{"compound": "La2Pd12P7", "space_group": "P-6", "system": "(12-31) surface", "method": "r2SCAN+rVV10", "E_surf [J/m²]": 1.2}
{"compound": "Mg₂Ni₂Ta₂O₉ (101̄0)", "space_group": "P3̄c1", "method": "r2SCAN meta-GGA", "E_surf [J/m²]": 1.3}
{"compound": "FeRuPtGe (100)", "space_group": "Pmn2₁", "method": "r2SCAN meta-GGA", "E_surf [J/m²]": 1.2}
{"compound": "Ho₃Cu₃AlSi₂ (001)", "space_group": "Cmc2₁", "method": "r2SCAN meta-GGA", "E_surf [J/m²]": 1.7}